Q: What does r²SCAN give for barium gadolinium niobate in I4/m, no. 87?
A: The energy given off on taking up solid Si is 1.30 eV per Si atom and the mass that the first step takes up as Si is 4.8 %.

Q: What does r²SCAN give for MgZnTi2O6 in R3, no. 146 (remark: the crystal is unstable)?
A: The energy given off on taking up solid Si is 3.03 eV per Si atom.